antimony substituted for silicon at the Σ11 (113)[11̄0] symmetrical tilt grain boundary in fluorite-structured CoSi₂, solute at the most compressed Si site of the GB, 1 atom per 0.94 nm²
functional: r2SCAN meta-GGA
remark: not checked against measurements
energy change on moving the solute from a substitutional site in bulk CoSi₂ to the segregation site: 1.05 eV

P substituting for Co at the coincidence interface of Si-terminated CoSi2(111) with Ta-terminated WC-type TaN(0001), one solute atom per 0.86 nm², with TaN strained -2.2% and -2.2% to fit a 7:12 surface-cell match at 10.9° rotation
functional: r2SCAN meta-GGA
remark: not checked against measurements; an idealized interface, with no sites tried inside the TaN
min E_seg vs. substitutional solute in bulk CoSi₂ (E_seg < 0: segregation favored): -0.04 eV